Calculated properties

amorphous In-Zn mixed oxide with a molar In-to-Zn ratio of 1:1, Zn atom (neighbours O at 1.93 and 1.95 Å; nearest metal Zn at 2.69 Å; 3.19 Å from the defect) with the most spin in its sphere at an O vacancy holding one H (charge 0; as H on metal; the missing O was bonded to 1 In and 2 Zn; nearest metals Zn at 1.8 Å, Zn at 1.9 Å, In at 2.7 Å, Zn at 3.2 Å and Zn at 3.7 Å) | DFT (r2SCAN) (remark: a learned potential made the glass; this form is never the stable one in HSE06) | s-like net spin within the atom's PAW radius: 0.139 electrons | p-projected spin density integrated over the atomic PAW sphere: 0.075 electrons | local d spin magnetization in the PAW sphere: -0.011 electrons